When the (010) surface of Ga2SeTe2 [Cc, no. 9] (7.0 Å slab) is calculated with hybrid DFT (HSE06), the average nearest-neighbor distance ⟨dNN⟩ is 2.448 Å, the film thickness measured between the outermost atomic centers is 5.732 Å and the smallest interatomic separation is 2.291 Å.

When the (110) surface of Ir3PtGa4 [P4/mmm] (10.3 Å film) is calculated with DFT (r2SCAN), the average nearest-neighbor distance ⟨dNN⟩ is 2.551 Å, the film thickness measured between the outermost atomic centers is 9.035 Å and the smallest interatomic separation is 2.457 Å.

When the (010) surface of hafnium tantalum carbide (HfTa2C2) [Immm, no. 71] (6.5 Å slab) is calculated with DFT (r2SCAN), the average nearest-neighbor distance ⟨dNN⟩ is 2.153 Å, the film thickness measured between the outermost atomic centers is 4.630 Å and the smallest interatomic separation is 2.053 Å.

We ran DFT (r2SCAN) on the (11-20) surface of calcium bismuth sulfide (Ca2BiS) [R-3m, no. 166] (8.0 Å slab) and found that its average nearest-neighbor distance ⟨dNN⟩ is 2.851 Å, its film thickness measured between the outermost atomic centers is 6.120 Å and its smallest interatomic separation is 2.677 Å.

We ran DFT (PBEsol) on the (100) surface of lanthanum iron germanide (LaFeGe3) [I4mm, no. 107] (6.5 Å slab) and found that its average nearest-neighbor distance ⟨dNN⟩ is 2.501 Å, its film thickness measured between the outermost atomic centers is 4.507 Å and its smallest interatomic separation is 2.282 Å.

We ran DFT (r2SCAN) on the (100) surface of Hg5S2Te3 [I-4m2, no. 119] (6.7 Å slab) (remark: doubtful: the cell's symmetry or starting geometry may have kept it from a lower structure) and found that its average nearest-neighbor distance ⟨dNN⟩ is 2.645 Å, its film thickness measured between the outermost atomic centers is 5.113 Å and its smallest interatomic separation is 2.518 Å.

When the (001) surface of PbS2 (lead(IV) sulfide) [Pa-3, no. 205] (10.3 Å slab) is calculated with hybrid DFT (HSE06), the average nearest-neighbor distance ⟨dNN⟩ is 2.332 Å, the film thickness measured between the outermost atomic centers is 7.523 Å and the smallest interatomic separation is 2.071 Å.

We ran DFT (PBEsol) on a (100) film of Ti-V-Al compound TiVAl2 (~8 Å thick ({110} of the parent tetragonal lattice), outermost Al replaced by Tl) and found that its average nearest-neighbor distance ⟨dNN⟩ is 2.701 Å, its vertical height h between the lowest and highest atoms is 6.525 Å and its substituent–host nearest-neighbor distance in the film is 2.781 Å.

We ran DFT (r2SCAN) on the (001) surface of La-Y-Sc compound La4Y4Sc [I4/mmm, no. 139] (7.6 Å slab) and found that its average nearest-neighbor distance ⟨dNN⟩ is 3.462 Å, its film thickness measured between the outermost atomic centers is 4.870 Å and its smallest interatomic separation is 3.349 Å.

We ran DFT (r2SCAN) on the (11-20) surface of Ti-Zn-Ga compound TiZnGa [P63/mmc, no. 194] (8.4 Å slab) and found that its average nearest-neighbor distance ⟨dNN⟩ is 2.574 Å, its film thickness measured between the outermost atomic centers is 6.754 Å and its smallest interatomic separation is 2.388 Å.

We ran DFT (r2SCAN) on the (11-20) surface of Ta-W-Mo compound Ta3W2Mo [P3m1, no. 156] (6.8 Å slab) and found that its average nearest-neighbor distance ⟨dNN⟩ is 2.725 Å, its film thickness measured between the outermost atomic centers is 4.678 Å and its smallest interatomic separation is 2.686 Å.

When the (10-10) surface of Zr3NiCu2Al3 [P-62m] (5.6 Å film) is calculated with DFT (r2SCAN), the average nearest-neighbor distance ⟨dNN⟩ is 2.488 Å, the film thickness measured between the outermost atomic centers is 4.285 Å and the smallest interatomic separation is 2.454 Å.

When the (001) surface of Ti-Bi compound TiBi4 [C2/c, no. 15] (6.8 Å slab) is calculated with DFT (r2SCAN), the average nearest-neighbor distance ⟨dNN⟩ is 2.910 Å, the film thickness measured between the outermost atomic centers is 5.890 Å and the smallest interatomic separation is 2.819 Å.

When the (010) surface of IrRhAl4 [C2/m] (7.1 Å film) is calculated with DFT (r2SCAN), the average nearest-neighbor distance ⟨dNN⟩ is 2.530 Å, the film thickness measured between the outermost atomic centers is 5.311 Å and the smallest interatomic separation is 2.491 Å.

When the (010) surface of barium magnesium arsenide (Ba3Mg2As4) [C2/m, no. 12] (9.1 Å slab) is calculated with DFT (r2SCAN), the average nearest-neighbor distance ⟨dNN⟩ is 2.762 Å, the film thickness measured between the outermost atomic centers is 7.085 Å and the smallest interatomic separation is 2.421 Å.

We ran DFT (r2SCAN) on the (110) surface of WO2 (tungsten dioxide) [Fm-3m, no. 225] (8.6 Å slab) and found that its average nearest-neighbor distance ⟨dNN⟩ is 2.060 Å, its film thickness measured between the outermost atomic centers is 7.111 Å and its smallest interatomic separation is 2.017 Å.